Simulation summary

With ωB97M-V/SMD//B3LYP-D4, we obtain for the first intermediate in the aqueous cleavage of the Ti-N bond of Ti(OH)3-NH2 (a cluster model of the oxidised surface of a nitride of Ti) by HF2⁻ (3 further explicit waters, etchant at 1 mol/L, a path on which the metal first binds the new group; at this point: with the bond whole and a new group other than water on the metal) a WBI of the Ti–N bond to the leaving group of 0.33 and a Ti–F Wiberg index for the newly created bond of 0.63.

With r2SCAN molecular dynamics, we obtain for the recoil ejection of Br from the surface of β-Si3N4(0001) with 6.0 NH2 and 6.0 NH per nm², then modified (NH2 replaced by Br: 0.7 per nm²) (6.064 eV Br recoil perpendicular to and away from the surface, site 0.28 Å below the outermost atom, 1 Br–Si surface bond, cell area 1.50 nm², 0 K, one run) an outward normal displacement of Br at t = 14.8 fs of 0.55 Å, an outward normal displacement of Br at t = 28.3 fs of 1.02 Å, an outward normal displacement of Br at t = 44.8 fs of 1.54 Å, an outward normal displacement of Br at t = 61.3 fs of 2.03 Å and an outward normal displacement of Br at t = 79.3 fs of 2.52 Å.

With B3LYP-D4/C-PCM with 12 explicit outer waters, we obtain for [WF4(OH)(H2O)]- (solvent: water) (octahedrally coordinated, triplet spin state) an average first-shell W–F distance of 2.005 Å, an average tungsten–hydroxide bond distance of 1.950 Å, a d_avg(W–OH₂) of 2.153 Å, a count of donated hydrogen bonds to outer-sphere water of 3 and a number of hydrogen bonds accepted from outer-sphere water molecules of 7.

Calculations on an O atom (neighbours In at 2.03 Å (which has 5 O), In at 2.13 Å (5 O), In at 2.20 Å (6 O); 2.76 Å from the defect) at an O vacancy (charge +2; the missing O was bonded to 1 In and 1 Ga; nearest metals In at 2.3 Å, Zn at 2.9 Å, Ga at 3.1 Å, In at 3.2 Å and In at 3.3 Å) in InGaZnO4 (amorphous, quench rate = 3 K/ps) (1 eV broadening, energies calibrated against the measured ZnO peak) with r2SCAN with a full core hole (remark: not checked against measurements; a learned potential made the glass; includes a lasting rearrangement of the glass) yield an O K-edge absorption intensity at the top of peak 1 of 5 (as a cross section) of 0.37 Mb, an O K-edge absorption cross section at the 2nd of 5 peaks of 0.87 Mb, a σ_peak (O K-edge XAS, peak 3 of 5) of 0.69 Mb, an absolute height of the 4th of 5 oxygen K-edge XAS peaks of 0.73 Mb and an absolute height of the 5th of 5 oxygen K-edge XAS peaks of 0.41 Mb.

With PBEsol on HSE06 geometries, we obtain for Ir at the Hf position (Ir_Hf) in monoclinic hafnium oxide [P21/c] (charge 0, spin 1/2, about C1 symmetry, nucleus: Ir with 6 O at 1.94 to 2.13 Å, part of the defect and with the most spin) (remark: transition-metal guests' couplings missed their lab check; the orbital term is left out, and may be large; the isotropic part lacks core polarization) an anisotropic ¹⁹³Ir hyperfine constant b (A∥ = a + 2b) of -18.9 MHz.

With LAK with a full core hole on r2SCAN geometries, we obtain for an O atom (neighbours Zn at 1.97 Å (which has 5 O), In at 2.05 Å (5 O), In at 2.13 Å (6 O)) in In-Ga-Zn oxide (amorphous, 4:1:1 metal atomic ratio) (non-defective cell, melt-quench realization 7, spectrum broadened by 1 eV, photon energies calibrated using the experimental ZnO peak) (remark: not checked against measurements; a learned potential made the glass) an O K-edge absorption intensity at the top of peak 1 of 3 (as a cross section) of 0.98 Mb, an O K-edge absorption cross section at the 2nd of 3 peaks of 0.66 Mb and a σ_peak (O K-edge XAS, peak 3 of 3) of 0.45 Mb.

With optB88-vdW//rev-vdW-DF2, we obtain for PtHF5* → PtF5* + H* on Pt(111) (remark: the same calculation in rev-vdW-DF2 missed its lab check; the path may rise further; only an estimate, as no saddle converged; further bonds break past the saddle) an energy barrier for the surface reaction from the adsorbed initial state of 1.04 eV.

Calculations on the reaction Ru(acac)2(CO)2* → Ru(acac)2(CO)* + CO* on Ru(0001) precovered with 7.5 O per nm² (1.59 nm² cell, acac: acetylacetonate) with optB88-vdW//rev-vdW-DF2 (remark: the same calculation in rev-vdW-DF2 missed its lab check on clean surfaces' barriers; any barrier to entering the layer is left out) yield an E_TS relative to the gas-phase reactant of -1.59 eV.

With r²SCAN, we obtain for a (1 0 0) slab of cadmium selenide [F-43m] (top Cd atom on the Cd termination, 18.4 Å thick (1×1) slab with opposite Se and Cd terminations, cut between layers 1.53 Å apart and relaxed) (remark: may depend on the slab's thickness) an outward displacement from the ideal bulk position of -0.92 Å, a lateral displacement relative to the bulk-terminated position of 1.66 Å, a QTAIM atomic charge of 0.50 e, a minimum Cd-Se distance of 2.774 Å and a local magnetic moment of 0.00 μB.

Calculations on Sb incorporated in place of trivalent C (bonded to three Si) near the interface between SiO2 and basal-plane 4H-SiC (1.0 Å deep in 4H-SiC, interface 2, C-face (000-1) 4H-SiC/SiO2) with TASK (remark: one site in one model; shallow levels aren't counted; its depth differs with its charge) yield a stable charge state q at E_F = E_V (4H-SiC) of 1 e and a stable charge state for E_F at the 4H-SiC conduction band minimum of 0.00 e.

With GGA-PBEsol, we obtain for copper atoms randomly occupying tantalum lattice sites in tantalum [Im-3m] (c = 12.0/100 per lattice site) a closest Cu···Cu contact of 2.60 Å, a smallest separation between any copper atom and its nearest tantalum neighbour of 2.64 Å and a closest Ta···Ta contact of 2.70 Å.

Calculations on the band of the symmetric C-H stretch of CH3 bonded to C (one mode per cell) at the reacting site after the step Si-H* + Ru(EtCp)(dmpd) → Si-Ru(EtCp)* + Hdmpd (dmpd = 2,4-dimethylpentadienyl) on (2×1)-reconstructed Si(100) surface with each dimer atom capped by a single H (simulation cell of 1.2 nm²) with rev-vdW-DF2 (remark: the product may have lower forms) yield a harmonic normal-mode frequency of 2934 1/cm.

Calculations on Ru migration along the Ti-terminated Rh(111)/TiN(111) coincidence interface (coincidence-site match of 16:13 surface cells, θ = 13.9°, TiN strain -0.4%, -0.4%) with r²SCAN (remark: this method missed its lab check; an idealized interface; metastable, as the host can rebuild around the defect; not relaxed in its magnetic state) yield a solute segregation energy from the preferred site in bulk rhodium (negative for binding) of 0.10 eV.

With r2SCAN+rVV10, we obtain for the reaction Si-CH3 + CH3OH → Si-OCH3 + CH4 of one molecule with one Si-CH3 bond in organosilicate glass (SiCOH) with CH3/Si = 1 (Si22C22O33H66 model) (TS for breaking one 1.85 Å Si-C bond singled out for low TS energy, attacked Si center bearing 2 O and 2 C, outgoing C attached to 3 H and 1 Si with its other bonds 111°, 111° and 112° from the one that breaks) (remark: the glass is a bond-switching model) an imaginary wavenumber ν̃‡ with the spectator glass atoms fixed of 927 1/cm, a separation between the Si under attack and the departing C of 2.20 Å, a r(Si_attacked–O_molecule) of 1.82 Å, an O(molecule)–H(transferred) distance of 1.09 Å and a r(leaving C···transferred H) of 1.54 Å.

Calculations on a single Co adatom at a B step (with a triangular microfacet) of Al(111) with r2SCAN+rVV10 (remark: this method missed its lab check on barriers; the adatom is metastable, as it's lower once it enters or rearranges the surface; it may sink or react before it hops; a lower route may have been missed) yield a step-edge crossing barrier for a downward hop, referenced to the adatom at the upper edge of 0.582 eV.

With HSE06 ΔSCF on r2SCAN+rVV10 geometries, we obtain for a C atom (bonded to 3 H and Hf, and to Si of the surface) of intact adsorbed HfCp2Me2 on dried amorphous SiO2 substrate with exposed, strained silicon sites and 1.4 × 10¹⁴ free OH groups per cm² (adsorbed at a surface density of 0.69 × 10¹⁴ per cm²) (remark: its lab check passed, but had no case like this; one small patch, and a learned potential made the glass; the surface is metastable, as it has a lower form; partly dissociated, with a bond stretched by over 18%; at best metastable, as a reacted form is lower) a C 1s BE (vs. E_vac of the adsorbate-free surface, one-point calibration to experiment) of 291.08 eV.

Calculations on substitutional V on the Nb site at the 1/2⟨111⟩ edge dislocation in niobium [Im-3m] (dislocation with b = 1/2⟨111⟩ lying along ⟨112⟩ in the (110) slip plane, defect–image distance 8.0 Å along the line) with r2SCAN on PBEsol geometries (remark: this method missed its lab check in other metals; relaxed with another moment than this method's) yield a binding energy to the dislocation (positive = attractive) of 0.39 eV.

Calculations on an As-vacancy defect close to the HfO2-on-InAs(001) interface (InAs termination: In) (8.1 Å into the InAs from interface 1, the upper cation-terminated (001) face of InAs against HfO2, site bonded to 4 In) with HSE (remark: one site in one model; one charge is only metastable; this method missed its lab check; includes rebonding) yield a vertical charge transition level above the InAs VBM (charge +2 → +1) of 0.54 eV, an ionic relaxation energy in charge state +1 after a vertical transition from charge state +2 of 0.76 eV and a ΔQ = (Σ m_i ΔR_i²)^½ between charge states +2 and +1 of 12.9 amu^½ Å.

With r²SCAN, we obtain for a Ga atom (bonded to 5 O; 3.32 Å from the defect) at interstitial H (charge -1; as H on metal; nearest metals Ga at 1.5 Å, Ga at 2.5 Å, Ga at 2.8 Å, Ga at 2.9 Å and Ga at 2.9 Å) in amorphous Ga-Zn oxide (Ga:Zn = 5:1) (remark: such values missed their lab check; a learned potential made the glass; usually not the lowest form at this charge; includes a lasting rearrangement of the glass) a ⁷¹Ga quadrupole coupling constant (C_Q) of -23.1 MHz and an electric field gradient asymmetry parameter of 0.48.

Calculations on vacancy-assisted Co migration in molybdenum disilicide [I4/mmm] (Mo sublattice, paired with V_Mo, rich limits at the elemental references or the onset of spontaneous vacancy formation, other compounds not considered) with r²SCAN (remark: this method missed its lab check; may not be converged with the cell's size; an upper bound; a lower path may be missing; diffusion in real samples may be far faster) yield an activation energy of diffusion with equilibrium vacancies, Mo-rich of 10.20 eV and an activation energy of diffusion with equilibrium vacancies, Si-rich of 8.79 eV.

Calculations on an O vacancy with added H near the interface of orthorhombic Hf0.5Zr0.5O2(100) on amorphous Al2O3 (0.7 Å into the amorphous Al2O3 from interface 1) with HISS (remark: one site in one model; the passivant doesn't stay bonded at the defect; its depth differs with its charge; the same calculation in HSE06 missed its lab check) yield an E_t − E_V (+3/+1, o-Hf0.5Zr0.5O2) of 3.42 eV.

With HSE06-D3(BJ) on r2SCAN+rVV10 geometries, we obtain for a bilayer of HfSSe (S-Hf-Se from the bottom) in AbC CaB stacking (stacking order: bottom → top, anions: uppercase) (remark: not checked against measurements; sensitive to the layer spacing, which this method didn't relax) a stacking energy relative to AbC AbC of 122.94 meV per unit cell.

Calculations on Cd at the Ge position (Cd_Ge) in alpha-germanium selenide [Pnma] with r2SCAN+rVV10 with HSE06 band edges (remark: a charge may not be stable) yield a (0/-1) CTL above the VBM of 1.04 eV, a (0/-1) CTL below the CBM of 0.32 eV, a (-1/-2) CTL above the VBM of 1.17 eV and a (-1/-2) CTL below the CBM of 0.19 eV.

With HISS, we obtain for Cu at the Ti position (Cu_Ti) in rutile (titanium dioxide) (net magnetization 4 μB (q = +1), 3 μB (q = 0)) (remark: the same atoms are lower as another defect; depends on the cell's size; from an extrapolated curve; such values missed their lab check) an energy released on relaxing charge state +1 from the equilibrium geometry of charge state 0 to its own of 1.43 eV and a S (q = +1, from the q = 0 geometry) of 37.